Calculated properties

Si_C near the interface of SiO2 on polar 4H-SiC faces, structure model 3, interface 1: SiO2 on Si-face 4H-SiC(0001), depth in SiC: 6.4 Å, nearest neighbors of site: 4 Si by HISS (remark: one site in one model; the same calculation in HSE06 missed its lab check) → effective correlation energy U (charge +1) 0.67 eV